Computed values

HSE06+D3(BJ) gives NSe2O [P-1] (at 1 GPa) (remark: without LO-TO splitting) a top zone-centre optical mode of 903 cm^-1.